DFT results

We ran r2SCAN on Ni3Sn-type Ti3In and found that its spectral width of the hyperbolic region is 0.00 eV, its metric chroma (C*) is 1, its lightness index L* is 77, its a* (CIE 1976 L*a*b*) is 1, its CIELAB yellow-blue coordinate b* is 0.0 and its lowest principal plasma energy is 1.87 eV.
We ran HSE06 on LiMgAlMo3O12 (space group R-3) and found that its net magnetic moment μ is 0.0 μB/atom.
We ran r2SCAN on Zr4CuGe (space group P4/mcc) and found that its ρ_calc is 7.05 g/cc, its energy relative to competing phases is 42 meV atom⁻¹, its crystal binding energy relative to isolated atoms is 5.51 eV per atom and its electronic DOS g(E_F) is 1.09 per eV per atom.
We ran r2SCAN on Ti4TaC4 (space group I4/m) and found that its modulus of rigidity (G) is 160 GPa and its Young's modulus is 389 GPa.
When TiPtGa (space group P6_3/mmc) is calculated with r2SCAN, the max. atomic moment is 0.42 Bohr magnetons, the saturation magnetization is 0.00 T, the abs(P(E_F)) is 0.00 % and the energy by which FM order is favored over the best competing order is -11 meV per magnetic atom.
When PaSc3Ru3 (space group R-3) is calculated with Meep, on r2SCAN, the extinction ratio of the wire-grid polariser at a wavelength of 365 nm is 36.4 dB and the transmittance of the wire-grid polariser at a wavelength of 365 nm is 65 %.
When CaPtAl (space group Pnma) is calculated with r2SCAN, the ρ_calc is 7.31 g/cc, the energy relative to competing phases is -17 meV atom⁻¹, the crystal binding energy relative to isolated atoms is 4.82 eV per atom and the electronic DOS g(E_F) is 0.42 per eV per atom.
When D03 Mn3Si is calculated with r2SCAN, the ρ_calc is 7.12 g/cc, the energy relative to competing phases is 80 meV atom⁻¹, the crystal binding energy relative to isolated atoms is 3.79 eV per atom and the electronic DOS g(E_F) is 0.52 per eV per atom. In the lab, Mn3Si (Fm-3m) shows a density of 6.6 g/cm³ (cubic, theoretical density).
We ran the Boltzmann equation for a metal (r2SCAN, scaled by Ziman's formula, with PBEsol's spin-orbit correction) on Sc5Si2Bi2 (space group Cmce) and found that its phonon-limited resistivity at 77 K from the Ziman formula (r2SCAN, including any spin-orbit correction) is 10.66 μΩ·cm.
When the (010) face of Zn2SnGeN4 (space group Pmn2_1) is calculated with r2SCAN, the surface energy γ is 1.1 J m⁻².
When CaCu2Si (space group P6_3/mmc) is calculated with r2SCAN, quasi-harmonic to first order, the α_V/3 at 300 K (r2SCAN) is 15.2 ×10⁻⁶ K⁻¹, the average linear thermal expansion coefficient from 300 to 1000 K calculated with r2SCAN is 15.91 ×10⁻⁶ K⁻¹, the r2SCAN-calculated mean Grüneisen constant at 300 K is 1.42 and the r2SCAN thermal pressure coefficient at 300 K is 3.10 MPa/K.
We ran r2SCAN on MnFeGe (space group P-3m1) and found that its bulk elastic modulus is 96 GPa.